First-principles data

## amorphous SiO2 with 4.1 OH per nm², reaction O-H* + RuO4 → O-RuO3(OH)* at a full inhibitor layer of (dimethylamino)dimethyl(octyl)silane (bound by SiMe2(nOct)(NMe2) + H* → SiC10H23* + C2H7N; 2.8 per nm²), 1.45 nm² cell
r2SCAN+rVV10 results
remark: an unconfirmed saddle; one patch of a glass that a learned potential made; the slab has a lower form
TS H···O distance, shorter reacting contact: 1.09 angstrom
longer active H-O distance in the transition state: 1.37 angstrom
reacting Ru-O distance at the transition state: 2.18 angstrom

## aminated m-HfO2(001) with 3.8 bridging NH2/nm² and 3.8 bridging OH/nm², reaction Mo(CO)6 → MoC6O6* (in which its C bonds to the surface's O), 1.06 nm² surface unit cell, gas-phase pressure of 10 Pa
transition-state theory on HSE06-D3(BJ)//r2SCAN+rVV10 results
remark: r2SCAN+rVV10 missed its lab check on sticking probabilities; the product can fall back, so it assumes a further step that takes 1 s; the slab has a lower form; with estimated vibrations
log10 of the net turnover frequency in s⁻¹ at 150 °C, neglecting competing reactions: -9.4
log10 of the net turnover frequency in s⁻¹ at 250 °C, neglecting competing reactions: -10.4
log10 of the net turnover frequency in s⁻¹ at 350 °C, neglecting competing reactions: -11.1
log10 of the net turnover frequency in s⁻¹ at 450 °C, neglecting competing reactions: -11.5

## bare cubic TaN(100), distorted, reaction [C2H3O2]* + MoO2Cl2 → Cl* + [C2H3O2]MoO2Cl* at a full inhibitor layer of acetic acid (bound by AcOH → C2H3O2* + ½ H2; 5.2 per nm²), 1.54 nm² cell
r2SCAN+rVV10 results
remark: an unconfirmed saddle; the ideal slab's distortion is peculiar to this cell
atoms-in-molecules (AIM) charge of the reacting Ta atom at the transition state: 2.38 e
atoms-in-molecules (AIM) charge of the reacting O atom at the transition state: -1.28 e
atoms-in-molecules (AIM) charge of the reacting Mo atom at the transition state: 2.26 e
atoms-in-molecules (AIM) charge of the reacting Cl atom at the transition state: -0.60 e

## Mo(110) with a (2×1) overlayer of 0.5 ML O in threefold hollow sites, reaction [C6H6N]* + MoO2Cl2 → Cl* + [C6H6N]MoO2Cl at a full inhibitor layer of aniline (bound by aniline → C6H6N* + ½ H2; 3.9 per nm²), 1.82 nm² of surface per supercell
rev-vdW-DF2//r2SCAN+rVV10 results
remark: not checked against measurements
adsorbed-product state energy with respect to the isolated reactants: -0.25 eV
reaction energy including product desorption, relative to the separated reactants: 0.14 eV